Computed values

crystal  case  theory  remark  result
amorphous InGaZnO4 of low density (5.53 g/cm³)  nearest metal to an H on metal at an O vacancy holding one H (charge +1)  LAK ΔSCF on r2SCAN geometries  not checked against measurements; a learned potential made the glass; without the cell's charged background, about 0.2 eV higher per unit of positive charge; some sites include a lasting rearrangement of the glass  lowest shift in Zn 2p core-electron binding energy (ΔCEBE) among 4 zinc sites, measured from the zinc mean in the defect-free film 0.44 eV; highest Zn 2p core-level shift among 4 Zn sites, relative to the mean Zn 2p binding energy of the defect-free film 0.81 eV
RP Sr5Ti4O13  (001) film at +3% biaxial strain, space group Cmc21, the ideal Ruddlesden-Popper cell's axes a ≤ b  r2SCAN+rVV10  not checked against measurements; the cell is polar, so this may be a frozen ferroelectric's response  ionic dipole moment per unit volume from formal charges 24.1 μC/cm2